When amorphous Al54Hf37La9 oxynitride with 15% N is calculated with r2SCAN meta-GGA (remark: a learned potential made the glass), the static dielectric constant ε_0 is 16.1.
We ran r2SCAN+rVV10 on amorphous 69.1ZrO2–21.2La2O3–9.7HfO2 (mol%) (remark: a learned potential made the glass) and found that its ρ is 6.039 g/cm^3, its modulus of elasticity is 112 GPa, its mean cationic coordination number ⟨CN⟩ is 6.63, its average bond length is 2.266 Å and its ΔE_form is -3.72 eV per atom.